InAg₂NaCl₆ (R3) by r²SCAN -> unit-cell edge length a 6.809 Å, c 18.16 Å
Hg₂CdSe₃ (Cc) by r²SCAN -> unit-cell edge length a 7.551 Å, unit-cell edge length b 13.08 Å, c 7.557 Å
ordered AgAlSe₁.₅Te₀.₅ (C2), cobalt at the aluminum position (CoAl), 12.5% Co doping by r²SCAN -> unit-cell edge length a 12.66 Å, unit-cell edge length b 6.006 Å, c 6.126 Å, ⟨d⟩ from the doped site to its 4 NNs 2.416 Å, ΔV_atom/V_atom -0.688 %
Rb2Cu2TiTe4 (C222), Zn substituting for Cu (site 2 of 2), 1 in 8 by r²SCAN -> unit-cell edge length a 6.123 Å, unit-cell edge length b 14.78 Å, c 6.236 Å, ⟨d⟩ from the doped site to its 4 NNs 2.658 Å, ΔV_atom/V_atom 1.203 %
Ga₂Mg₃Si₃N₈ (P4̄) by r²SCAN -> unit-cell edge length a 4.512 Å, c 8.476 Å
Hf2ZrNi4Sb4 (I-42m), Rh substituting for Ni, 1 in 16 by r²SCAN -> unit-cell edge length a 6.066 Å, c 11.99 Å, ⟨d⟩ from the doped site to its 7 NNs 2.662 Å, ΔV_atom/V_atom 0.828 %
WCr3 (P4/mmm) by r²SCAN (remark: doubtful) -> unit-cell edge length a 4.228 Å, c 2.989 Å
CuSrO₄ (P1̄) by r²SCAN -> unit-cell edge length a 4.486 Å, unit-cell edge length b 5.691 Å, c 6.272 Å, crystallographic density Dx 4.571 g/cm³, mean NN distance 1.739 Å, shortest interatomic distance d_min 1.299 Å
α-CuI₂O₆, nitrogen at the oxygen position (NO) (site 3 of 6), substitution level 1/24 by r²SCAN -> unit-cell edge length a 5.605 Å, unit-cell edge length b 5.105 Å, c 9.290 Å, ⟨d⟩ from the doped site to its 2 NNs 1.925 Å, ΔV_atom/V_atom -0.124 %
FeGa3 (P42/mnm), Pb substituting for Ga (2-fold site), 8.33% Pb by r²SCAN -> unit-cell edge length a 6.311 Å, c 6.513 Å, ⟨d⟩ from the doped site to its 2 NNs 2.495 Å, ΔV_atom/V_atom 4.341 %
L12 Pd₃Ti, sodium at the titanium position (NaTi), 25% Na doping by r²SCAN -> unit-cell edge length a 3.910 Å, ⟨d⟩ from the doped site to its 12 NNs 2.812 Å, ΔV_atom/V_atom 1.355 %
Bi₂AgPt (P3̄m1) by r²SCAN -> unit-cell edge length a 4.451 Å, c 5.727 Å
TiVS3 (P21/m), Sb substituting for S (4-fold site), 1 in 18 by r²SCAN -> unit-cell edge length a 6.103 Å, unit-cell edge length b 3.330 Å, c 8.532 Å, ⟨d⟩ from the doped site to its 4 NNs 2.699 Å, ΔV_atom/V_atom 1.413 %
MgSnP2O8 (C2/m), Ga substituting for Sn, 1 in 4 by r²SCAN -> unit-cell edge length a 7.885 Å, unit-cell edge length b 5.243 Å, c 6.483 Å, ⟨d⟩ from the doped site to its 6 NNs 1.994 Å, ΔV_atom/V_atom -1.948 %
rhombohedral CuScO₂, lutetium at the scandium position (LuSc), substitution level 1/7 by r²SCAN -> unit-cell edge length a 3.246 Å, c 17.04 Å, ⟨d⟩ from the doped site to its 6 NNs 2.206 Å, ΔV_atom/V_atom 1.919 %
ordered PtS₁.₅Se₀.₅, tellurium at the sulfur position (TeS) (site 1 of 3) in a sheet, 16.7% Te doping by HSE -> unit-cell edge length a 3.611 Å, unit-cell edge length b 12.52 Å, geometric thickness (center to center of the outermost atoms) 2.763 Å, ⟨d⟩ from the doped site to its 3 NNs 2.615 Å, change in the in-plane area per atom 3.087 %
GaCuNiLa (R3m), gold at the nickel position (AuNi), substitution level 1/8 by r²SCAN -> unit-cell edge length a 4.247 Å, c 14.77 Å, ⟨d⟩ from the doped site to its 7 NNs 2.734 Å, ΔV_atom/V_atom 1.692 %
GaCoRuMn (F4̄3m), tin at the gallium position (SnGa), substitution level 1/8 by r²SCAN (remark: doubtful) -> unit-cell edge length a 5.903 Å, ⟨d⟩ from the doped site to its 8 NNs 2.630 Å, ΔV_atom/V_atom 3.235 %
ordered W₀.₅Mo₀.₅Ge, (11-20) film, with a thickness of about 10 Å by GGA-PBEsol -> unit-cell edge length a 5.484 Å, unit-cell edge length b 7.169 Å, mean NN distance 2.517 Å, geometric thickness (center to center of the outermost atoms) 8.719 Å
SnNi₂La₂ (P2/m) by r²SCAN -> unit-cell edge length a 4.171 Å, unit-cell edge length b 3.854 Å, c 7.405 Å, crystallographic density Dx 7.472 g/cm³, mean NN distance 2.774 Å, average nearest-neighbor distance around Ni (CN = 9) 2.877 Å
beta-AuTi₃, molybdenum at the gold position (MoAu), substitution level 1/8 by r²SCAN -> unit-cell edge length a 5.087 Å, ⟨d⟩ from the doped site to its 12 NNs 2.814 Å, ΔV_atom/V_atom 0.154 %
La6NSe3S2 (C2/m) by r²SCAN -> unit-cell edge length a 7.186 Å, unit-cell edge length b 12.43 Å, c 7.323 Å, crystallographic density Dx 6.168 g/cm³, mean NN distance 2.814 Å, interaxial angle β in the conventional cell 109.1 deg
Pb2CdS3 (Immm) by r²SCAN -> unit-cell edge length a 4.058 Å, unit-cell edge length b 5.896 Å, c 12.31 Å, crystallographic density Dx 7.025 g/cm³, mean NN distance 2.806 Å, shortest interatomic distance d_min 2.730 Å
ordered In₀.₁₂₅Ga₀.₅Al₀.₃₇₅As (Pm), beryllium at the aluminum position (BeAl) (site 1 of 3), substitution level 1/6 by r²SCAN -> unit-cell edge length a 6.998 Å, unit-cell edge length b 3.999 Å, c 13.39 Å, ⟨d⟩ from the doped site to its 4 NNs 2.290 Å, ΔV_atom/V_atom -1.752 %
Fe (Fm3̄m) by GGA-PBEsol (remark: doubtful) -> unit-cell edge length a 3.405 Å, crystallographic density Dx 9.396 g/cm³, mean NN distance 2.408 Å, average nearest-neighbor distance around Fe (CN = 12) 2.408 Å; vs measured: a = 3.59 Å (fcc, metastable fcc phase); Fe (α, bcc, Im-3m): density = 7.87 g/cm³ (298 K)
NiCo₂FeB₄ (Pm), chromium at the iron position (CrFe), substitution level 1/4 by r²SCAN -> unit-cell edge length a 3.922 Å, unit-cell edge length b 3.012 Å, c 5.211 Å, ⟨d⟩ from the doped site to its 7 NNs 2.127 Å, ΔV_atom/V_atom 0.789 %
TiZr₂GeO₈ (P2), palladium at the germanium position (PdGe), substitution level 1/4 by HSE -> unit-cell edge length a 5.468 Å, unit-cell edge length b 5.488 Å, c 5.701 Å, ⟨d⟩ from the doped site to its 6 NNs 1.987 Å, ΔV_atom/V_atom 0.620 %
Pt₃TaMg₂ (P4/mmm), cadmium at the magnesium position (CdMg), substitution level 1/8 by r²SCAN -> unit-cell edge length a 2.899 Å, c 11.35 Å, ⟨d⟩ from the doped site to its 12 NNs 2.845 Å, ΔV_atom/V_atom 0.983 %
CaGeO₃ perovskite (Pnma), hydrogen at the oxygen position (HO) (5-fold site), 4.17% H doping by r²SCAN -> unit-cell edge length a 5.308 Å, unit-cell edge length b 7.507 Å, c 5.278 Å, ⟨d⟩ from the doped site to its 2 NNs 1.911 Å, ΔV_atom/V_atom 1.534 %
ordered Hf₀.₅Zr₀.₅NbN₂ (P3m1) by r²SCAN -> unit-cell edge length a 3.063 Å, c 11.04 Å, crystallographic density Dx 9.467 g/cm³, mean NN distance 2.220 Å, shortest interatomic distance d_min 2.205 Å
Pd₃Te₂ (R32) by r²SCAN -> unit-cell edge length a 6.796 Å, c 8.067 Å
RbK3Cu2As2 (Pm) by r²SCAN -> unit-cell edge length a 6.177 Å, unit-cell edge length b 5.908 Å, c 6.539 Å